First-principles data

We ran r²SCAN on a single layer of NbOI2-type HfOI2 (nonpolar reference, at the polar phase's lattice) (remark: not checked against measurements; it has no polar well) and found that its energy relative to the polar form is 0.0 meV per 8-atom cell. We ran r²SCAN on a single NbOI2-type layer of TaOClI placed with Cl at the top and I at the bottom (PE phase, fully optimized cell) (remark: not checked against measurements; it has no polar well) and found that its energy relative to the polar form is -0.02 meV per 8-atom cell.